Formula	Space group	Functional	Remark	Formation energy per atom [eV/atom]
tetragonal SrNi4Ga2	I4/mcm	DFT-PBEsol	-	-0.3
tetragonal TaV3O10	P-4m2	rVV10	-	-2.5
tetragonal SnCd2HgSe4	I-4	PET-MAD-S 1.6 (machine-learned potential)	-	-0.4
monoclinic LaY5N6	C2/m	BLYP	doubtful: it includes the strain energy of another functional's geometry	-1.7